{"compound": "YAg3Sc2S6(2-1-12) slab", "space_group": "P31m", "method": "r²SCAN", "surface energy [J/m²]": 0.5}
{"compound": "C12As4N12BrF31(01-1) slab", "space_group": "P1", "method": "r2SCAN+rVV10", "surface energy [J/m²]": 0.1}
{"compound": "NaSb2Te4", "space_group": "R-3m", "method": "r2SCAN+rVV10", "exfoliation energy [meV/Å²]": 21.1, "exfoliation energy without the dispersion term [meV/Å²]": 6.2}
{"compound": "KY2CuS4", "space_group": "Cmcm", "system": "neutral S vacancy, S-rich", "method": "r²SCAN", "formation energy [eV]": 3.9}